First-principles data

A neutral Cu vacancy in CuCd2GaS4 in Cm (32-atom cell, from the pure elements) was studied in PET-OMat-S (machine-learned potential), where its E<sub>f</sub> equals 0.80 eV.
A neutral vacant germanium site (Va<sub>Ge</sub>) (site 4 of 7) in Ge<sub>7</sub>Si<sub>4</sub>C in Cm (36 atoms per supercell) was studied in HSE06, where its electronic density of states near the Fermi level (within about 0.4 eV) equals 0.113 states/eV per atom.
Within r²SCAN, the (001) surface of MnNiGe in Pnma (14.0 Å film) is found to have an electron work function of 4.45 eV.
Rh<sub>3</sub>Mn<sub>2</sub>Sb(11-20) surface in P-3m1 (8.7 Å slab) was studied in r²SCAN, where its magnetic moment per atom equals 1.59 μB per atom.
Within r²SCAN, NiMo<sub>2</sub>W<sub>3</sub>(010) surface in Amm2 (9.7 Å slab) is found to have an electron work function of 4.17 eV.
Sc substituting for Sn in Au5Sn in R32 (1 in 4) was studied in PBEsol (remark: doubtful), where its substitutional energy equals -2.16 eV.
The neutral oxygen interstitial (O<sub>i</sub>) in CuSr<sub>2</sub> in C2/m (36 atoms per supercell) was studied in SOGGA, where its electronic density of states near the Fermi level (within about 0.4 eV) equals 0.765 states/eV per atom.
Within HSE06+BSE, SrSe<sub>3</sub> in P-42<sub>1</sub>m is found to have a median photon energy hν for optical transitions of 4.940 eV.
Within PBEsol, Al2GaP3 in C2/m is found to have an electronic density of states near the Fermi level (within about 0.4 eV) of 0.386 states/eV per atom.
Potassium substituting for calcium (K<sub>Ca</sub>) in BiCuCaBaO<sub>5</sub> in P4mm (substituted fraction x = 1/4) was studied in PBEsol, where its electronic density of states near the Fermi level (within about 0.4 eV) equals 0.203 states/eV per atom, its spin polarization near the Fermi level equals -2.85 % and its largest on-site spin moment equals 0.041 Bohr magnetons.
SnZrMg(001) surface in P4/nmm (7.8 Å slab) was studied in LDA (remark: doubtful: it includes the strain energy of another functional's geometry), where its surface energy σ equals 1.40 J m⁻².
Pt6CuSb in P4/mmm was studied in r²SCAN, where its lattice constant a equals 3.944 Å and its cell length c equals 7.969 Å.
Experiment gives ZrO2 (monoclinic, P21/c) a mean surface energy of 2.9 J/m² (surface enthalpy, hydrated surface, averaged over facets, calorimetry on nanoparticles). Within SevenNet-l3i5 (machine-learned potential), m-zirconium(IV) oxide(001) surface (5.2 Å slab) is found to have a surface energy σ of 1.00 J m⁻².
Within PBEsol, AlAg<sub>4</sub>Au in Cmmm is found to have a volume per atom of 16.4 A^3/atom.
Within r²SCAN+rVV10, the (11-20) surface of palladium monotelluride (PdTe) in R3m (22.1 Å slab) is found to have an electronic density of states near the Fermi level (within about 0.2 eV) of 0.383 states/eV per atom.
Within vdW-DF-C09, Fe substituting for V (next to 2 Al, 6 Cr and 6 V) in V6Cr5Al in Immm (8.33% Fe) is found to have an electronic density of states near the Fermi level (within about 0.4 eV) of 0.837 states/eV per atom.
A neutral vacant cadmium site (Va<sub>Cd</sub>) (next to 2 Se and 2 Te) in HgCd<sub>2</sub>SeTe<sub>2</sub> in Cm (36 atoms per supercell) was studied in HSE06, where its calculated largest spacing between adjacent energy levels near the Fermi level equals 0.996 eV and its calculated highest occupied to lowest unoccupied eigenvalue gap equals 0.000 eV.
Selenium substituting for phosphorus (Se<sub>P</sub>) (site 2 of 5) in Ga<sub>2</sub>In<sub>4</sub>P<sub>5</sub>As in Cm (substituted fraction x = 1/15) was studied in PET-MAD-S 1.6 (machine-learned potential), where its substitutional energy equals -0.37 eV.
Y3LuW4N12 in C2 was studied in PBEsol, where its energy relative to the composition-weighted average of YWN<sub>3</sub> and LuWN<sub>3</sub> in their C2/c forms equals -5.598 meV per atom.
Within PBEsol, tin substituting for magnesium (Sn<sub>Mg</sub>) (12-fold site) in magnesium heptaboride (MgB<sub>7</sub>) in C2/m (substituted fraction x = 1/8) is found to have a substitutional energy of 5.24 eV.
Ir<sub>4</sub>Mo<sub>11</sub>Ta in P1 (large pair separation) was studied in r²SCAN, where its minimum distance between the two tantalum atoms equals 4.681 Å.
Pb substituting for Bi in Zr2BiAs in P63/mmc (1 in 8) was studied in r²SCAN+SOC, where its electronic density of states near the Fermi level (within about 0.4 eV) equals 0.417 states/eV per atom.
monoclinic Hg4Mg6SSeTe8 in Pm, no. 6 was studied in HSE06, where its calculated bandgap equals 1.15 eV.
Ga<sub>2</sub>AlIr<sub>6</sub>Ca<sub>6</sub> in Immm was studied in vdW-DF-C09 (remark: doubtful: it includes the strain energy of another functional's geometry), where its formation energy equals -0.57 eV/atom.